With r²SCAN+rVV10, we obtain for the (21-30)-plane 180° domain wall of wz-InN (an IDB* broken by a kink at every 2.5 cells, which steps forward by shifting these kinks along, with both directions across the polar axis strained by -4%) (remark: one structure has almost no gap) a mean In bond length inside a domain of 2.124 angstrom, a mean In bond length at the domain wall of 2.115 angstrom and a mean indium bond length at the transition state of the moving domain wall of 2.111 angstrom.